MgGeTi2O6 (space group R3) / DFT-LDA (remark: doubtful: it includes the strain energy of another functional's geometry) / enthalpy of mixing ΔH_mix from the R-3 end members GeTiO3 and MgTiO3: 61.34 meV/atom